Calculations on caesium hexafluorohafnate (Cs<sub>2</sub>HfF<sub>6</sub>) (P-3m1) with r2SCAN yield a nearest neighbours (Hf–F) of 2.01 Å and a nearest neighbours (Cs–F) of 3.10 Å.